{"compound": "HfPSe", "space_group": "#129", "method": "r2SCAN meta-GGA", "formation energy [eV/atom]": -1.20}
{"compound": "Ba₁₂Sr₄Ca₇BeMo₈O₄₈", "space_group": "#8", "method": "HSE06 hybrid DFT", "formation energy [eV/atom]": -2.69}
{"compound": "Lu3InN4", "space_group": "P2/c", "method": "r2SCAN meta-GGA", "formation energy [eV/atom]": -1.50}
{"compound": "Na₃Ta₇N₁₂", "space_group": "#12", "method": "r2SCAN meta-GGA", "formation energy [eV/atom]": -1.11}
{"compound": "In₂Zr₅Te₈", "space_group": "#12", "method": "r²SCAN+rVV10", "formation energy [eV/atom]": -0.77}
{"compound": "GdScTeO₆", "space_group": "#150", "method": "r2SCAN meta-GGA", "formation energy [eV/atom]": -2.72}
{"compound": "Mg2Ir2Ga", "space_group": "I4/mmm", "method": "r2SCAN meta-GGA", "formation energy [eV/atom]": -0.45}
{"compound": "AlTiTe₃Cl", "space_group": "#164", "method": "r²SCAN+D4", "formation energy [eV/atom]": -0.94}
{"compound": "lithium niobate-type magnesium titanium trioxide", "method": "HSE06 hybrid DFT", "formation energy [eV/atom]": -3.07, "measured": "MgTiO3 (R-3): formation enthalpy = -1576.2 kJ/mol"}
{"compound": "YFeNi₄", "space_group": "#65", "method": "r2SCAN meta-GGA", "formation energy [eV/atom]": -0.28}
{"compound": "Y₁₆PtSi₁₁", "space_group": "#81", "method": "r2SCAN meta-GGA", "formation energy [eV/atom]": -0.83}
{"compound": "NdCuGe", "space_group": "P63/mmc", "method": "r2SCAN meta-GGA", "formation energy [eV/atom]": -0.72}
{"compound": "niobium oxide phosphate (NbO(PO₄))", "space_group": "#29", "method": "r2SCAN meta-GGA", "formation energy [eV/atom]": -2.69}
{"compound": "Ti₆Re₂Os₃Hg₅", "space_group": "#47", "method": "r²SCAN+rVV10", "formation energy [eV/atom]": -0.40}
{"compound": "germanium(II) telluride (GeTe)", "space_group": "#166", "method": "r²SCAN+rVV10", "formation energy [eV/atom]": -0.07, "measured": "GeTe (R3m): formation enthalpy = -7.8 kcal/mol (298 K)"}
{"compound": "NaTlF₄", "space_group": "#186", "method": "r²SCAN+rVV10", "formation energy [eV/atom]": -2.38}